First-principles data

I/Ru(101̄0) with 8.7 I atoms nm⁻² adsorbed on the originally clean surface, 0.92 nm² supercell by r²SCAN+rVV10 (remark: from a provisional projection; its electronic state is in doubt; r2SCAN+rVV10's magnetism here may be an artefact) -> arithmetic mean of the I-Ru ICOHP over added I atoms bonded to 4 Ru -1.69 eV, mean ICOBI per I–Ru bond, added I with 4 Ru neighbours 0.29